First-principles data

* fluorinated monoclinic HfO<sub>2</sub>(-111) surface (18.3 F/nm²), surface Hf atom (bonded to 5 F and 2 O, and to O of the adsorbate; 1.0 Å below the adsorbate-free surface's top heavy atom) beside intact adsorbed SiMe3(OMe), at a coverage of 0.76/nm²: PBEsol ΔSCF on r2SCAN+rVV10 geometries (remark: its lab check passed, but had no case like this; the surface is metastable, as it has a lower form; its calibration, in a metal, may not carry over; a bond of the surface opens; less sure, as electrons probably drifted into a level that the hole pulls down; less sure for a transition metal in a compound) core-level Hf 4f7/2 binding energy (from the vacuum level of the adsorbate-free surface, calibrated to one measured line) 25.21 eV
* gallium(III) arsenide, arsenic on the gallium site paired with the gallium vacancy (AsGa–VGa), overall spin moment 0 μB when the defect charge is -1, 1 μB when it is -2: HSE (remark: such barriers missed their lab check, and real ones can be far lower) classical capture barrier from the configuration-coordinate curves (electron capture at charge -1) 0.00 eV, Marcus capture barrier (electron capture at charge -1) 0.00 eV, Marcus capture barrier (hole capture at charge -2) 1.86 eV
* a-SnO<sub>2</sub>, one triplet O2 molecule: transition-state theory on rev-vdW-DF2 on r2SCAN+rVV10 geometries (remark: not checked against measurements; a learned potential made the glass; the search can miss sites where the gas takes an electron or reacts; uncertain by an order of magnitude or more; a real film may be far more permeable; in some cells the gas is partly an ion, which semilocal DFT favours, or some of the gas's spin passes to the glass, or a lower path may be missing, or what the saddle joins is unconfirmed, or the barrier is only a lower bound for its path, or the top is approximate, as no saddle converged, or one of the path's saddles is unconfirmed, so the barrier may be too low) log10 of the permeability in mol/(m s Pa) (dilute gas, 25 °C, median over 5 cells) -79.5, log10 of the permeability in mol/(m s Pa) (dilute gas, 200 °C, median over 5 cells) -55.9, log10 of the permeability in mol/(m s Pa) (dilute gas, 400 °C, median over 5 cells) -44.1
* amorphous oxide of In and Zn in the atomic ratio 1:1, Zn atom (bonded to 4 O; 2.60 Å from the defect) at interstitial H (charge -1; as a hydroxyl; nearest metals Zn at 2.6 Å, Zn at 2.6 Å, In at 2.7 Å, In at 2.7 Å and Zn at 3.0 Å): r²SCAN (remark: not checked against measurements; a learned potential made the glass; it may ionize in a larger cell; metals trap two of the electrons, and in HSE06 such forms are almost never as stable as charge +1; includes a lasting rearrangement of the glass; without the cell's charged background, about 0.2 eV higher per unit of positive charge; with the core hole its sign may differ) initial-state Zn 1s binding-energy shift (relative to its element's mean in the defect-free film) 0.14 eV, initial-state Zn 1s binding-energy shift (relative to the same atom without the defect) 0.17 eV
* a single Ni adatom on monolayer WS2 under 3% of biaxial tension: transition-state theory on HSE06//r2SCAN+rVV10 with r2SCAN+rVV10's prefactor (remark: the same calculation in r2SCAN+rVV10 missed its lab check on barriers) rate per path of hopping in the easiest direction (25 °C) 0.42 s⁻¹, rate per path of hopping in the easiest direction (100 °C) 180 s⁻¹, rate per path of hopping in the easiest direction (250 °C) 170000 s⁻¹, rate per path of hopping in the easiest direction (400 °C) 7.9e+06 s⁻¹
* gaseous GeH2(AsH3), name: (arsine)dihydridogermanium: binary-encounter-Bethe (BEB) theory on G0W0 levels//ωB97X-D3(BJ) (remark: not checked against measurements) electron energy at the peak of the ionization cross section 53 eV
* fluorinated wurtzite ZnO(10-10) with 11.9 F per nm², surface O atom (bonded to 3 Zn; 2.7 Å below the adsorbate-free surface's top heavy atom) beside intact adsorbed iPrOH, at a coverage of 0.75/nm²: HSE06 ΔSCF on r2SCAN+rVV10 geometries (remark: its lab check passed, but had no case like this; the surface is metastable, as it has a lower form; a bond of the surface opens) core-level O 1s binding energy (from the vacuum level of the adsorbate-free surface, calibrated to one measured line) 536.60 eV, core-level O 1s binding-energy shift (relative to the substrate's own line) -0.65 eV
* titanium disilicide (Fddd, no. 70), self-supporting film (orientation (010), thickness 1.24 nm), a the smallest lattice constant and c the largest, thickness 18 atomic layers, Si outermost on each face with the cut 0.72 Å above the next Ti layer, ordered one-sided adsorption of 4.9 Cl atoms per square nanometer on top, conduction parallel to [100] at 300 K: r²SCAN (remark: not checked against measurements) ballistic conductance per width (Fermi level shifted by -0.2 eV) 8.24 G₀/nm, ballistic conductance per width (Fermi level shifted by -0.1 eV) 7.93 G₀/nm, ballistic conductance per width (Fermi level shifted by +0.1 eV) 6.29 G₀/nm, ballistic conductance per width (Fermi level shifted by +0.2 eV) 6.05 G₀/nm
* transition state for inward diffusion of F at NiSi(111) with mixed Ni/Si termination, axes b < a < c, the most weakly bound atom of an adsorbed layer of 5.2 F atoms/nm² (4 per cell), with the others left on the surface, between its most stable site up to 2.15 Å deep and that 2.15 to 4.3 Å deep: rev-vdW-DF2 largest displacement of a host atom (in the cell, from all its F atoms together) 0.74 Å, strain energy of the host lattice (in the cell, from all its F atoms together) 2.06 eV
* splitting of the germanium model compound Ge(GeH<sub>3</sub>)(OH)<sub>2</sub>-GeH<sub>3</sub> at the Ge-Ge bond by the HF<sub>2</sub>⁻ anion in water, 1 M etchant, 3 more waters treated explicitly, associative channel: LC-ωPBE-D3(BJ)/SMD//B3LYP-D4 (remark: this method missed its lab check) Gibbs energy of the reactant complex relative to the separated reactants (25 °C) 21.4 kJ/mol, Gibbs energy of the first intermediate relative to the separated reactants (adduct, 25 °C) 38.9 kJ/mol, Gibbs energy of the second transition state relative to the separated reactants (Ge-Ge breaks, 25 °C) 133.1 kJ/mol, Gibbs energy of the second intermediate relative to the separated reactants (with the bond broken and a new group on the center, 25 °C) 125.0 kJ/mol, Gibbs energy of the third transition state relative to the separated reactants (H transfer, 25 °C) 122.7 kJ/mol
* amorphous Si<sub>2</sub>N<sub>2</sub>O with NH<sub>2</sub>, OH and NH surface densities of 1.7, 3.4 and 3.4 nm⁻², respectively, etch step (*NH)(*O)Si(OH)2 + H2O(g) + H2O(g) → (*NH)Si(OH)3 + *OH + H2O(g) (H2O breaking the Si-O back bond, with a second H2O as the proton's relay; once the site has reacted with 1 H2O), at the silicon atom originally bound to oxygen at 1.62, 1.63 and 1.66 Å and to nitrogen at 1.71 Å, with the 1.66 Å bond being cleaved, 1.18 nm² slab model: r2SCAN+rVV10 (remark: not checked against measurements; one patch of a glass that a learned potential made; one site of one small amorphous model; the surface is metastable, as it has a lower form) co-adsorption energy of both molecules before reaction (negative if bound) -1.59 eV, reaction energy (from the separated reactants to the separated products, at the best site found) -0.21 eV
* amorphous oxide of Ga and Zn in the atomic ratio 5:1, Ga atom (bonded to 5 O; 3.70 Å from the defect) at an O vacancy (charge 0; the missing O was bonded to 2 Ga and 1 Zn; nearest metals Ga at 1.6 Å, Ga at 1.6 Å, Zn at 2.3 Å, Ga at 2.9 Å and Ga at 3.2 Å): HSE06 on r2SCAN geometries (remark: such values missed their lab check; a learned potential made the glass) quadrupole coupling C_Q of ⁷¹Ga 8.8 MHz